| Compound | Symmetry | System | Method | Result |
|---|---|---|---|---|
| trigonal ZnMnPb2O2SeS | P3m1 | - | DFT (r2SCAN) | electron effective mass m* 0.35 m_0 |
| Au4In3Sb3 | P3m1 | +1% biaxial strain in the (0001) plane | SevenNet-l3i5 (machine-learned potential) | average volume per atom 25.1 Å^3/atom |
| monoclinic AlYCl6 | C2 | biaxial ε_∥ = +2%, (001) plane | vdW-DF-C09 | theoretical VBM–CBM gap 4.29 eV |
| rhombohedral Sn2HfS3Se3 | R3 | - | RPA@r2SCAN | formation energy per atom -0.83 eV/atom |